Simulation summary

r2SCAN+rVV10//rev-vdW-DF2 gives Al(CH3)Cl2(ads) → AlCl2(ads) + CH3(ads) on Rh(100) (remark: this method puts whole depositions too far uphill) a surface reaction energy ΔE, each adsorbate in its own cell of -0.23 eV. r2SCAN+rVV10//rev-vdW-DF2 gives the surface reaction HCN* → CH* + N* over η2-CuAl(001) (Al/Cu termination, b < c < a setting) (remark: not checked against measurements) a surface reaction energy ΔE, each adsorbate in its own cell of -0.35 eV. RPBE//rev-vdW-DF2 predicts that SiH3SiH2SiH2(a) → SiH3SiH2(a) + SiH2(a) at the Si-terminated Mo5Si3(110) surface (remark: not checked against measurements; a bond is so stretched that an adsorbate may be little more than its pieces) has a surface reaction energy ΔE, each adsorbate in its own cell of -0.46 eV. RPBE//r2SCAN+rVV10 predicts that the ligand transfer F* + Ga(CH3)3 → CH3* + GaF(CH3)2, which hands CH3 to a top Mg atom (originally bonded to 5 F) on (110) MgF2 (in-plane supercell area: 1.58 nm2) (remark: not checked against measurements; the ligand ends on another atom) has an overall reaction energy, separated reactants to separated products of 1.65 eV. optB88-vdW//rev-vdW-DF2 gives the reaction Mo((CH3)3CN)2(N(CH3)2)2* + H* → Mo((CH3)3CN)2(N(CH3)2)* + HN(CH3)2* on Si-terminated Mo3Si(110) (remark: this method puts whole depositions too far uphill) a surface reaction energy ΔE, each adsorbate in its own cell of -0.86 eV. rev-vdW-DF2 gives the elementary step H2* → 2H* on Ir(111) with an I precoverage of 5.8 × 10¹⁴ atoms/cm² (periodic surface cell of 1.03 square nanometres) (remark: not checked against measurements; an adsorbed state may be short-lived; only a state on top of the layer, and a chemisorbed one may have been missed) a surface reaction energy ΔE, each adsorbate in its own cell of -0.86 eV. RPBE//rev-vdW-DF2 predicts that CH3C(CH2)CH3* → CH3C(CH2)CH2* + H*, Al/Cu-terminated θ-CuAl2(101) (remark: not checked against measurements; the surface itself rearranges) has a surface reaction energy ΔE, each adsorbate in its own cell of 0.27 eV. r2SCAN+rVV10 predicts that the reaction S-S + NH3 → S-NH2 + H-S of one molecule with one S-S bond in glassy GeS2 (site-averaged over 3 representative bonds) (remark: this method missed its lab check on reaction energies; a learned potential made the glass; many such bonds gave no path; at some sites it includes a lasting rearrangement of the glass) has an energy of the product minus that of the free molecule plus the empty glass of 0.37 eV.